Q: What does ωB97X-D3(BJ) give for gaseous Ti(CF3)4⁻ (doublet, anion of: tetrakis(trifluoromethyl)titanium)?
A: The Hirshfeld charge q(Ti) is 0.38 e, the Hirshfeld charge on each trifluoromethyl ligand is -0.35 e, the spin population (Hirshfeld) of the titanium atom is 0.93 and the Hirshfeld spin population on each trifluoromethyl ligand is 0.02.

Task: estimate the ωB97X-D3(BJ) result for gaseous TiCl3(dmp)⁺ (doublet, cation of: trichloro(3-dimethylaminopropyl)titanium) (remark: the ion is at best metastable).
Answer: Hirshfeld charge q(Ti) 0.46 e, partial charge per Cl atom (Hirshfeld) -0.05 e, Hirshfeld charge on the 3-dimethylaminopropyl ligand 0.69 e, spin population (Hirshfeld) of the titanium atom 0.11, Hirshfeld spin population on each Cl atom 0.04 and Hirshfeld spin population on the 3-dimethylaminopropyl ligand 0.80

Q: What does ωB97X-D3(BJ) give for gaseous TiCl3(Me-amd)⁺ (doublet, cation of: trichloro(N,N'-dimethylacetamidinato)titanium)?
A: The Hirshfeld charge q(Ti) is 0.46 e, the least positive Hirshfeld partial charge among the chlorine atoms is -0.08 e, the most positive Hirshfeld charge on a single Cl atom is -0.06 e, the stockholder charge on the N,N'-dimethylacetamidinato ligand is 0.74 e, the spin population (Hirshfeld) of the titanium atom is 0.00 and the lowest Hirshfeld spin population on a single Cl atom is 0.00.